Compound & Space group & Case & Functional & Remark & Result \\
\hline
NaAgGa2S4 & I-42m & - & r2SCAN+D3(BJ) & doubtful: it includes the strain energy of another functional's geometry & enthalpy of formation -0.90 eV/atom \\
MgP$_2$O$_6$ & P$\bar{3}$1m, trigonal & using the MgAs$_2$O$_6$ cell parameters & r2SCAN0 & - & theoretical bandgap 7.06 eV \\
V$_2$Ru$_3$In & P4/mmm, tetragonal & - & HSE06 & without LO-TO splitting & top zone-centre optical mode 347 1/cm \\
ZrMo2N3 & P-6m2 & on the lattice of ZrNb2N3 & HSE06 & - & theoretical bandgap 0.00 eV \\